1. gallium sesquioxide (Ga₂O₃) [#12], β-gallia-type structure, axes b < c < a, β = 104°, in hydrostatic tension: r²SCAN (remark: past the first instability in r2SCAN) stress under hydrostatic tension at 4% mean linear strain 16.7 GPa, stress under hydrostatic tension at 4.5% mean linear strain 17.9 GPa, stress under hydrostatic tension at 4.8% mean linear strain 18.4 GPa
2. elemental ruthenium (Ru) [#194], under negative hydrostatic pressure: GGA-PBEsol (remark: past the first instability in r2SCAN) stress under hydrostatic tension at 10% mean linear strain 48.8 GPa, stress under hydrostatic tension at 12% mean linear strain 50.6 GPa, stress under hydrostatic tension at 14% mean linear strain 50.9 GPa, stress under hydrostatic tension at 16% mean linear strain 50.3 GPa, stress under hydrostatic tension at 18% mean linear strain 49.0 GPa
3. molybdenum (Mo) [#229], under negative hydrostatic pressure: GGA-PBEsol (remark: past the first instability in r2SCAN) stress under hydrostatic tension at 18% mean linear strain 46.0 GPa, stress under hydrostatic tension at 20% mean linear strain 44.9 GPa
4. gallium monoarsenide (GaAs) [#216], under negative hydrostatic pressure: RPBE stress under hydrostatic tension at 12% mean linear strain 8.21 GPa, stress under hydrostatic tension at 14% mean linear strain 8.30 GPa, stress under hydrostatic tension at 16% mean linear strain 8.24 GPa, stress under hydrostatic tension at 18% mean linear strain 8.09 GPa
5. elemental rhodium (Rh) [#225], under negative hydrostatic pressure: RPBE (remark: past the first instability in r2SCAN) stress under hydrostatic tension at 10% mean linear strain 31.6 GPa, stress under hydrostatic tension at 12% mean linear strain 32.4 GPa, stress under hydrostatic tension at 14% mean linear strain 32.3 GPa, stress under hydrostatic tension at 16% mean linear strain 31.5 GPa